Within HSE06, Sc-substituted wurtzite Zn0.67Mg0.33O (cation-site fraction 8.33%) with compensating cation vacancies (cation-site fraction 4.17%) (stress-free, one quasi-random Zn26Mg16Sc4O48 cell, single domain) (remark: the same calculation in r2SCAN+rVV10 missed its lab check; uncertain, as one strain is very soft) is found to have a piezo coefficient d31 of -11.1 pm/V and a piezo coefficient d15 of -6.5 pm/V. polar orthorhombic (Pca21) Hf0.5Zr0.5O2 with Ho on 18.8% of the cation sites and compensating vacancies on 4.69% of the O sites (stress-free, one quasi-random Hf13Zr13Ho6O61 cell, single domain, axis 1 the long one and 3 along the polarization as counted from fluorite) was studied in r²SCAN+rVV10 (remark: not checked against measurements; the polar phase is strongly distorted; a more distorted form of the stress-free polar phase is lower), where its piezo coefficient d31 equals 4.6 pm/V, its piezo coefficient d32 equals -2.1 pm/V, its piezo coefficient d15 equals 4.9 pm/V and its piezo coefficient d24 equals 10.3 pm/V. Within PBEsol, cation-codoped polar orthorhombic Hf0.5Zr0.5O2 containing La (9.38% of cation sites) and V (9.38% of cation sites) (stress-free, one quasi-random Hf13Zr13La3V3O64 cell, single domain, axis 1 the long one and 3 along the polarization as counted from fluorite) (remark: not checked against measurements; the polar phase is strongly distorted; uncertain, as one strain is very soft) is found to have a piezo coefficient d31 of -56.5 pm/V, a piezo coefficient d32 of -1.9 pm/V, a piezo coefficient d15 of -61.1 pm/V and a piezo coefficient d24 of 9.6 pm/V.